BaSrZnTeO6 in #216 was studied in r2SCAN+rVV10, where its compression modulus equals 143 GPa.
Within DFT (r2SCAN), LaCo2Al2 in #139 is found to have a compression modulus of 59 GPa.
Within r2SCAN+rVV10, Cs2Ba2SrO4 in #12 is found to have a compression modulus of 32 GPa.
BeHfN2 in #156 was studied in DFT-PBEsol, where its compression modulus equals 210 GPa.
Within DFT (r2SCAN), MoGaAl in P3212 is found to have a compression modulus of 158 GPa.
cubic boron arsenide was studied in DFT (r2SCAN), where its compression modulus equals 141 GPa. Experimentally, it has a bulk modulus of 148 GPa (cubic).
Within DFT (r2SCAN), Zr4BN in P-4m2 is found to have a compression modulus of 122 GPa.
NaAgSi2O3Se2 in #3 was studied in DFT (r2SCAN), where its compression modulus equals 29 GPa.